First-principles data

r2SCAN+rVV10//rev-vdW-DF2 run on the reaction BH3* → BH2* + H* on Rh(211) precovered with 5.6 Cl per nm², 1.07 nm² cell (remark: the same calculation in rev-vdW-DF2 missed its lab check on clean surfaces' barriers; the slab's lower magnetic state isn't used) finished: intrinsic activation energy of the surface step, from the adsorbed reactant = 0.23 eV, activation barrier for the back reaction starting from separately adsorbed products = 0.69 eV, difference in gas-referenced transition-state energy between the covered and clean surfaces (covered − clean) = 0.71 eV
r2SCAN+rVV10//rev-vdW-DF2 run on bond-breaking step MoO₂Cl₂* → MoO₂Cl* + chlorine adatom on molybdenum (321) with a preadsorbed NH density of 12.6 nm⁻², slab cell with a surface area of 1.11 nm² (remark: the same calculation in rev-vdW-DF2 missed its lab check on clean surfaces' barriers; a bond is so stretched that an adsorbate may be little more than its pieces; it may split as it lands; the saddle has no imaginary mode on a rigid slab) finished: intrinsic activation energy of the surface step, from the adsorbed reactant = 0.10 eV
r2SCAN+rVV10//rev-vdW-DF2 run on surface step Al(C₂H₅)₂Cl* → Al(C₂H₅)Cl* + C₂H₅* on aluminum/copper-terminated θ-CuAl₂(101) (remark: the same calculation in rev-vdW-DF2 missed its lab check; the saddle is mainly another motion than the bond's breaking) finished: intrinsic activation energy of the surface step, from the adsorbed reactant = 0.49 eV, transition-state energy relative to the gas-phase reactant = -1.19 eV
optB88-vdW//rev-vdW-DF2 run on reaction tmeda* → CH3N(CH2)CH2CH2N(CH3)CH3* + H* on Al-terminated NiAl(100), tmeda: tetramethylethylenediamine (remark: the same calculation in rev-vdW-DF2 missed its lab check) finished: intrinsic activation energy of the surface step, from the adsorbed reactant = 1.25 eV, transition-state energy relative to the gas-phase reactant = -0.57 eV
optB88-vdW//rev-vdW-DF2 run on Hf(HF)NF₂(a) → HfNF₂(a) + HF(a), HfN(100), Hf/N termination (remark: the same calculation in rev-vdW-DF2 missed its lab check; a reactant or product has no intact minimum) finished: intrinsic activation energy of the surface step, from the adsorbed reactant = 0.54 eV
optB88-vdW//rev-vdW-DF2 run on the reaction SiH3Cl* → SiH3* + Cl* on Si-terminated tetragonal MoSi2(112) precovered with 2.4 (CH3)3CN per nm², 1.65 nm² cell (remark: the same calculation in rev-vdW-DF2 missed its lab check on clean surfaces' barriers; the barrier may be too low, as DFT didn't follow the whole path) finished: intrinsic activation energy of the surface step, from the adsorbed reactant = 1.35 eV, activation barrier for the back reaction starting from separately adsorbed products = 2.17 eV, transition-state energy relative to the gas-phase reactant = 0.90 eV
RPBE//rev-vdW-DF2 run on reaction Ru(CH2CHCH2)2(cod)* → Ru(CH2CHCH2)(cod)* + CH2CHCH2* on Ru(0001) precovered with 7.5 NH per nm², 1.59 nm² cell, cod: 1,5-cyclooctadiene (remark: the layer has a lower arrangement that the search missed; the reactant is unbound in this method, so this means little) finished: intrinsic activation energy of the surface step, from the adsorbed reactant = 1.70 eV
rev-vdW-DF2 run on the reaction BHF* → BF* + H* on Ir(100) (remark: this method missed its lab check; the saddle is mainly another motion than the bond's breaking) finished: intrinsic activation energy of the surface step, from the adsorbed reactant = 0.00 eV